{"formula": "ZnHg2STe2", "sg": "#8", "case": "neutral Hg_Te (site 3 of 4), supercell size: 36 atoms, reference: pure elements", "xc": "hybrid DFT (HSE06)", "remark": "doubtful: it includes the strain energy of another functional's geometry", "defect formation enthalpy ΔHf [eV]": 1.56}
{"formula": "AlGaS3(010)", "sg": "#62", "case": "3.6 Å thick film", "xc": "HISS", "conduction band minimum below the vacuum level [eV]": 3.44}